Formula & Method & Remark & Electron barrier [eV] & Hole barrier [eV] \\
\hline
a-Al2Hf2O7 on top of SiGe & r²SCAN with hybrid band edges & a learned potential made the glass; this method failed its lab check & 2.212 & 3.549 \\
YGa on a β-Ga2O3(010) substrate & r²SCAN with HSE06 band edges & this method failed its lab check & 0.07 & 4.12 \\
tetragonal FePt(001) on top of normal spinel MgIn2S4(100) & r²SCAN+rVV10 with HSE06 band edges & this method failed a lab check: a barrier's change between two metals on one substrate & 0.39 & 2.34 \\
Ir on AlN(10-10) & r²SCAN with HSE06 band edges & this method failed its lab check & 3.31 & 2.30 \\